Computed values

SrPtAl2 [R-3m], neutral missing Sr atom (V_Sr), 32-atom cell, μ_i = μ_i(pure element)
functional: r2SCAN meta-GGA
formation enthalpy: 1.93 eV

SiGe [R3m], neutral Si vacancy (site 5 of 8), 48-atom cell, Si-rich
functional: HSE06 hybrid DFT
remark: doubtful: it includes the strain energy of another functional's geometry
formation enthalpy: 3.38 eV